First-principles data

Formula	Space group	System	Functional	Remark	Result
anatase TiO2 with 1 Sb for Ti and 1 N for O in 8 formula units	-	lowest arrangement found, stress-free, space group Cm	DFT (PBEsol)	not checked against measurements	lowest zone-center optical phonon (24-atom cell, no LO-TO splitting) 62 cm-1; highest zone-center optical phonon (24-atom cell, no LO-TO splitting) 895 cm-1
second transition state in the aqueous cleavage of the Sn-O bond of Sn(OH)3-OIn(OH)2(H2O) (a cluster model of an oxide of In, Ga, Zn or Sn, such as IGZO or ITO) by F⁻	-	3 further explicit waters, etchant at 1 mol/L, a path on which the metal first binds the new group; at this point: Sn-O breaks	B3LYP-D4/C-PCM	-	Sn-O distance (bond to the leaving group) 3.085 Å; magnitude of the imaginary frequency 89 cm-1
indium gallium zinc oxide	P2/m	(Mg_Zn–F_i) defect complex, ordered cation distribution, stable (not metastable) configuration for each charge state	r2SCAN meta-GGA	not checked against measurements	relaxation volume (charge -1, Fermi level at the valence band top) 5.5 Å³; relaxation volume (charge -1, Fermi level at the conduction band bottom) 2.3 Å³; slope of the formation energy with tensile biaxial strain in the (001) plane (charge -1, Fermi level at the valence band top) -211 meV/%; slope of the formation energy with tensile strain under uniaxial stress along [100] (charge -1, Fermi level at the valence band top) -50 meV/%
(0001) face of beta-Si3N4 bearing 6.0 NH2 and 6.0 NH species per square nanometre	-	surface N atom (bonded to 2 H and Si, and to Ru of the adsorbate; donating an H bond to N; 0.1 Å above the adsorbate-free surface's top heavy atom) beside the adsorbed product of the step Ru(chd)(CO)3 → Ru(chd)(CO)2* + CO (chd = 1,3-cyclohexadiene), coverage 0.67 × 10¹⁴ cm⁻²	r2SCAN+rVV10	the product may have lower forms	bond length N-H 1.02 Å; bond length N-Si 1.78 Å; bond length N-Ru (to the adsorbate) 2.24 Å; hydrogen-bond length from H to its acceptor (donated to N) 2.15 Å
Ca–Xe pair (neutral atoms, isolated)	-	lowest potential curve found, separated-atom asymptote set to zero	scalar-relativistic Hartree-Fock	not checked against measurements	interaction energy (3.25 Å apart) 0.575 eV; interaction energy (3.5 Å apart) 0.394 eV; interaction energy (3.75 Å apart) 0.270 eV; interaction energy (4 Å apart) 0.183 eV; interaction energy (4.4 Å apart) 0.095 eV
reaction AlH(EtCp)* → AlH* + (EtCp)* on Al/Ir-terminated IrAl(110)	-	-	harmonic transition-state theory on optB88-vdW//rev-vdW-DF2	the same calculation in rev-vdW-DF2 missed its lab check on barriers	log10 of the forward rate constant in s⁻¹ (200 °C) 9.8; log10 of the forward rate constant in s⁻¹ (300 °C) 10.5; log10 of the forward rate constant in s⁻¹ (400 °C) 10.9; log10 of the backward rate constant in s⁻¹ (300 °C, per site at unit coverages) 9.1
an isolated pair of neutral Be and Cl atoms	-	lowest electronic state found, head-on collision, by centre-of-mass energy	scalar-relativistic ωB97M-V	not checked against measurements	distance of closest approach (at 1 eV) 1.317 Å; distance of closest approach (at 3 eV) 1.260 Å; distance of closest approach (at 10 eV) 1.131 Å; distance of closest approach (at 30 eV) 0.942 Å; distance of closest approach (at 100 eV) 0.659 Å; distance of closest approach (at 300 eV) 0.4413 Å
fivefold-coordinated site on the α-AlF3 (01-12) surface	-	ligand transfer F* + BBr3 → Br* + BFBr2, which hands Br to a top Al atom (originally bonded to 5 F), lateral cell area of 1.92 nm²	rev-vdW-DF2//r2SCAN+rVV10	r2SCAN+rVV10 missed its lab check on barriers; a lower path may exist	activation barrier (from the adsorbed state) 0.53 eV; transition-state energy (relative to the separated reactants) -0.32 eV; reverse barrier (from the adsorbed products) 0.72 eV
α-cristobalite SiO2(101) terminated by 4.9 non-geminal single silanol groups per nm²	-	reaction O-SiH(NMe2)2* → O-SiH2(NMe2)* + MeN=CH2 (β-hydride elimination; following O-H* + SiH(NMe2)3 → O-SiH(NMe2)2* + HNMe2; the grafted Si is bonded to one O of the surface), 1.63 nm² slab cell	r2SCAN+rVV10	not checked against measurements	reaction energy (to the separated products) 2.32 eV; reaction energy (to the separated products, at the best site found) 2.10 eV; reaction energy (to the adsorbed products, before desorption) 1.67 eV; desorption energy of the gaseous product 0.65 eV
solid Ni(C4H10O2PS2)2 (C4H10O2PS2 has SMILES CCOP(=S)([S-])OCC)	-	molecular crystal, space group P21/c, 2 formula units per primitive cell	PBE0-D4//rev-vdW-DF2	the same calculation in rev-vdW-DF2 missed its lab check on differences between like compounds	static sublimation energy (no vibrations) 149.1 kJ/mol; sublimation enthalpy at 298 K 145.7 kJ/mol; D4 dispersion part of the static sublimation energy 160.5 kJ/mol
the reactant complex of the gas-phase protolysis TaCl5 + N2H4 → Ta(NH2NH)Cl4 + HCl	-	singlet	ωB97X-D3(BJ)	-	Ta-Cl distance (bond that the reaction breaks) 2.33 Å; Ta-Cl Mayer bond order (bond that the reaction breaks) 1.09; H-N distance (bond that the reaction breaks) 1.02 Å; H-N Mayer bond order (bond that the reaction breaks) 0.98; Ta-N distance (bond that the reaction forms) 2.33 Å; Ta-N Mayer bond order (bond that the reaction forms) 0.53
clean silicon (100) surface with buckled dimers in a p(2×2) arrangement	-	etch step XeF2(g) → 2 F (each on 1 Si) + Xe (near the surface, with no covalent bond to it) (XeF2 breaking its Xe-F bond), periodic slab with a lateral area of 1.18 nm²	HSE06-D3(BJ)//r2SCAN+rVV10	its k-points omit Γ, so the gap may be too wide	calculated gap of the thin slab with its surface states (before the step) 0.80 eV; highest occupied level of the slab (before the step, relative to vacuum) -5.50 eV; lowest unoccupied level of the slab (before the step, relative to vacuum) -4.70 eV; calculated gap of the thin slab with its surface states (with the products adsorbed) 0.97 eV
reaction CH2N(CH2)CHC(a) → CH2N(CH)CHC(a) + H(a) on δ-Ni2Si(100), Ni termination, b < a < c axis convention	-	-	rev-vdW-DF2	-	C-H distance in the transition state (breaking bond) 1.97 Å; magnitude of the transition state's imaginary frequency (rigid slab) 296 cm-1; net Bader charge on the adsorbate in the transition state -1.32 e; zero-point correction to the forward barrier -0.17 eV
gas-phase dissociative electron attachment e⁻ + GeH3(OiPr) → GeH2(OiPr)⁻ + H	-	-	ωB97M-V//ωB97X-D3(BJ)	not checked against measurements	thermochemical threshold energy at 0 K 1.59 eV
Be–O pair (neutral atoms, isolated)	-	b = 0 trajectory on the lowest electronic state found, as a function of relative translational energy	scalar-relativistic CCSD(T)	not checked against measurements; less sure, as one determinant describes the pair poorly	distance of closest approach (at 3000 eV) 0.0913 Å
bare (110) face of molybdenum	-	reaction Mo(NtBu)2(NMe2)2 → Mo(NtBu)(NMe2)2* + NtBu* (Mo(NtBu)2(NMe2)2 = bis(tert-butylimido)bis(dimethylamido)molybdenum) at a full inhibitor layer of butanethiol (bound by BuSH → C4H9S* + ½ H2; 5.9 per nm²), lateral cell area: 1.54 nm²	r2SCAN+rVV10	not checked against measurements; a surface atom is drawn up, over an unknown barrier; the top may be a constrained point on the way into the layer	transition-state energy (relative to the separated reactants) 8.41 eV; shift of the transition-state energy by the inhibitor (inhibited less uninhibited surface, each at its best site) 13.24 eV
surface reaction CH2C(ads) → CH2(ads) + C(ads) on Ru/Si-terminated, CsCl-structured RuSi(110)	-	-	optB88-vdW//rev-vdW-DF2	the same calculation in rev-vdW-DF2 missed its lab check	activation barrier from the adsorbed reactant 2.21 eV
scission of surface-bound Ru(CO)2 into surface-bound Ru(CO) and CO on Ru(0001)	-	-	harmonic transition-state theory on RPBE//rev-vdW-DF2	-	log10 of the forward rate constant in s⁻¹ (200 °C) 12.1; log10 of the forward rate constant in s⁻¹ (300 °C) 12.4; log10 of the forward rate constant in s⁻¹ (400 °C) 12.6; log10 of the backward rate constant in s⁻¹ (300 °C, per site at unit coverages) 9.3
tantalum trialuminide	I4/mmm	tantalum-on-aluminum-site plus aluminum monovacancy pair, tetragonal D0_22-ordered, space group I4/mmm (No. 139)	r2SCAN meta-GGA	not checked against measurements	binding energy (positive if they attract) (Al vacancy and Ta on Al's site) 0.30 eV
gaseous PtF3⁺	-	triplet, cation of: platinum trifluoride	r2SCAN-D4//ωB97X-D3(BJ)	a ground state's spin is unsure	electronic energy of the singlet relative to the triplet 0.16 eV
amorphous multicomponent oxide with In, Ga and Zn cations in a mole ratio of 1:1:4	-	O atom (bonded to 4 Zn at 1.93 to 1.99 Å), quenched, defect-free, sample ID 4	r2SCAN with semicore states	such values missed their lab check; a learned potential made the glass	quadrupole coupling C_Q of ¹⁷O -2.53 MHz
corundum (aluminium oxide)	-	In_Al, charge +1, spin 1/2, about C1 symmetry, nucleus: In with 6 O at 1.99 to 2.37 Å, part of the defect, 2.37 Å from the atom with the most spin	r2SCAN on HSE06 geometries	-	quadrupole coupling eQVzz/h of ¹¹⁵In 204 MHz; net spin on the atom (in its Voronoi cell) 0.005 electrons
product complex of the gas-phase reaction RuCp2 + SiF(OSiH3)3 → RuCpF + Si(OSiH3)3(cyclo[CHCHCHCHCH])	-	singlet; second reactant: a molecular model of a fluoride; surface modeled: silica	ωB97X-D3(BJ)	-	Si-C distance (bond that the reaction forms) 1.89 Å; Si-C Mayer bond order (bond that the reaction forms) 0.96
ZnMe2 adsorbed on hydroxylated wurtzite ZnO(10-10), with 3.0 terminal OH, 3.0 bridging OH and 3.0 H2O per nm²	-	intact molecule, surface coverage 0.75 nm^-2	ωB97M-V//r2SCAN+rVV10	not checked against measurements	adsorption energy (negative if bound) -0.57 eV
slab model of the tetragonal Hf0.5Zr0.5O2 (110) surface (P42/nmc, free-standing, 6 cation layers)	-	Miller indices referred to a 3.6 × 3.6 × 5.2 Å cell, alternating Hf and Zr planes, 3 H2O adsorbed per 26 Å² cell on each surface	PBEsol on r2SCAN+rVV10 geometries	not checked against measurements	energy relative to the bulk monoclinic (P21/c) phase and free H2O at 0 K -72.5 meV per cation; energy of the crystal that it was cut from relative to the bulk monoclinic (P21/c) phase 106.6 meV per cation
C2H4 adsorbed on the Al/Co-terminated CoAl(110) surface	-	-	r2SCAN+rVV10//rev-vdW-DF2	the same calculation in rev-vdW-DF2 missed its lab check on binding energies; the slab's lower magnetic state isn't used	harmonic free energy of adsorption at 10 Pa (200 °C) -0.46 eV; harmonic free energy of adsorption at 10 Pa (300 °C) -0.20 eV; harmonic free energy of adsorption at 10 Pa (400 °C) 0.06 eV
Ti2CS	P63/mmc	r2SCAN structure	DFT (PBEsol)	-	product ρλ of resistivity and mean free path (constant mean free path, along a) 26.9 ×10⁻¹⁶ Ω m²; product ρλ of resistivity and mean free path (constant mean free path, along c) 34.9 ×10⁻¹⁶ Ω m²; product ρλ of resistivity and mean free path (constant mean free path, from the conductivity's mean over directions) 29.1 ×10⁻¹⁶ Ω m²
the gas-phase reaction SbHMe2 → SbMe2 + H	-	-	PBE0-D3(BJ)	-	bond dissociation enthalpy at 298 K 269.0 kJ/mol; reaction entropy at 298 K and 1 bar 112 J/(mol K)
α-quartz GeO2	P3121	vacancy of O next to interstitial H, charge 0, spin 1/2, about C1 symmetry, nucleus: O with 2 Ge at 1.72 to 1.81 Å, 1.81 Å from the atom with the most spin	DD-PBE0 on HSE06 geometries	this charge is never the stable one	isotropic ¹⁷O hyperfine coupling a -39.2 MHz; axial ¹⁷O hyperfine coupling b (A∥ = a + 2b) -11.5 MHz; quadrupole coupling eQVzz/h of ¹⁷O -7.00 MHz; net spin on the atom (in its Voronoi cell) 0.065 electrons
Hf(OtBu)4 adsorbed on bare Cu2O(111)	-	intact molecule, surface coverage 0.81 nm^-2	r2SCAN+rVV10	-	net Bader charge on the adsorbate 0.00 e; vacuum level shift on adsorption -1.01 eV
gas-phase dissociative ionization e⁻ + AlMe2Ph → AlMe2⁺ + Ph + 2 e⁻	-	-	B2GP-PLYP-D3(BJ)//ωB97X-D3(BJ)	not checked against measurements	thermochemical threshold energy at 0 K 10.16 eV
the gas-phase dissociative electron attachment e⁻ + SiMe2(OH) → SiMe2⁻ + OH	-	-	r2SCAN-D4//ωB97X-D3(BJ)	not checked against measurements	thermochemical threshold energy at 0 K 3.85 eV